Formula, Symmetry, System, Method, Result
4H-CSi, -, "tungsten interstitial, 4H polytype, charge +1, spin 1/2, about C3v symmetry, nucleus: C with 4 Si at 1.88 to 2.00 Å and 1 W at 2.31 Å, 2.31 Å from the atom with the most spin, mean of 3 alike", PBEsol on HSE06 geometries, "A_iso(¹³C) -3.50 MHz; dipolar part of the ¹³C hyperfine interaction, (A∥ − A_iso)/2 0.37 MHz; spin density integrated over the atom's Voronoi cell 0.011 electrons"
C, Fd-3m, "defect pair of the vacancy and an arsenic substitutional, charge 0, spin 1/2, about C2h symmetry, nucleus: C with 3 C at 1.51 to 1.54 Å and 1 As at 2.01 Å, with the most spin, mean of 4 alike", HSE, "A_iso(¹³C) 60.1 MHz; dipolar part of the ¹³C hyperfine interaction, (A∥ − A_iso)/2 19.8 MHz; spin density integrated over the atom's Voronoi cell 0.169 electrons; local s-channel spin population (PAW-sphere projection) 0.011 electrons; p-projected spin magnetization within the atom's PAW sphere 0.108 electrons"